Computed values

When Co6 Mo1 Ta1 (#187) (biaxial ε∥ = -1.5%, (0001) plane) is calculated with PBEsol, the perpendicular strain ε⊥ along the (0001) normal is 0.934 %.